Computed values

Task: estimate the AK13 result for Rb$_2$ZrI$_6$ (space group Fm$\bar{3}$m, no. 225) (remark: doubtful).
Answer: directionally averaged hole effective mass (harmonic mean) 1.389 m_0

Task: estimate the vdW-DF-cx result for RbBaP (space group F$\bar{4}$3m, no. 216).
Answer: directionally averaged hole effective mass (harmonic mean) 1.157 m_0

Task: estimate the PBEsol result for SrSbO2Br (space group P21/m).
Answer: directionally averaged hole effective mass (harmonic mean) 1.016 m_0

Task: estimate the mBJ result for zinc-blende boron arsenide.
Answer: directionally averaged hole effective mass (harmonic mean) 0.257 m_0 and median ħω of optical transitions 6.116 eV